Calculated properties

At the r²SCAN+rVV10 level, the ligand transfer F* + In(CH3)3 → CH3* + InF(CH3)2, which hands CH3 to a top Ga atom (originally bonded to 5 F) on GaF₃(01-12), fivefold site (A = 2.01 nm² per surface cell) (remark: other bonds change too) shows a Bader charge of the reacting Ga atom at the transition state of 2.08 e, a Bader charge of the reacting F atom at the transition state of -0.77 e, a Bader charge of the reacting In atom at the transition state of 1.45 e and a Bader charge of the reacting C atom at the transition state of -0.61 e. According to r²SCAN+rVV10, the reaction Si2H6(g) → SiH3* + SiH3* (dissociative adsorption; SiH3 goes to the Ga atom and SiH3 to the As atom) at two top atoms that face each other across a trough (bare Ga and bare As) on clean (110)-oriented GaAs surface (lateral cell area of 1.35 nm²) has a Bader charge of the reacting Ga atom at the transition state of 0.79 e and a Bader charge of the reacting As atom at the transition state of -0.95 e. At the r²SCAN+rVV10 level, the reaction H* + H* → H2(g) (recombinative desorption) at two bonded surface atoms (Ga-H and N-H) on otherwise bare GaN(10-10) surface with one Mg in the nearest same-type top site not bonded to the site (lateral cell area of 1.32 nm²) shows a Bader charge of the reacting Ga atom at the transition state of 1.63 e and a Bader charge of the reacting N atom at the transition state of -1.61 e. According to r²SCAN+rVV10, the reaction O-GaMe2* + iPrOH → O-GaMe(OiPr)* + CH4 (co-reactant's ligand exchange; following O-H* + GaMe3 → O-GaMe2* + CH4; the grafted Ga is bonded to one O and one OH of the surface) on SiO₂(101) (α-cristobalite, 4.9 single silanols/nm²) (lateral cell size 1.63 nm²) (remark: charges from the smooth valence density) has a Bader charge of the reacting Ga atom at the transition state of 1.60 e and a Bader charge of the reacting C atom at the transition state of -0.51 e.